the gas-phase dissociative ionization e⁻ + W(CO)5(N2) → W(CO)5 + N2⁺ + 2 e⁻ was studied in PBE0-D3(BJ)//ωB97X-D3(BJ) (remark: not checked against measurements), where its reaction threshold energy from thermochemistry at 0 K equals 16.81 eV.